First-principles data

Crystal  Case  Functional  Remark  Result
amorphous In-Ga oxide (In:Ga = 1:5)  O atom (bonded to 1 In and 2 Ga; 2.33 Å from the defect) at an O vacancy (charge +2; the missing O was bonded to 2 In and 2 Ga; nearest metals Ga at 1.7 Å, Ga at 2.2 Å, In at 2.5 Å, In at 2.9 Å and Ga at 3.1 Å)  r2SCAN  such values missed their lab check; a learned potential made the glass; includes a lasting rearrangement of the glass  NQCC C_Q for ¹⁷O 5.61 MHz; η (EFG) 0.83
amorphous In-Ga-Zn oxide (In:Ga:Zn = 3:2:1)  O atom (bonded to 3 In at 2.08 to 2.15 Å), defect-free, quenched sample 6  HSE06 on r2SCAN geometries  such values missed their lab check; a learned potential made the glass  NQCC C_Q for ¹⁷O 5.33 MHz